{"compound": "LaAlGa2O6", "space_group": "R-3", "method": "HSE12", "calculated band gap [eV]": 5.9}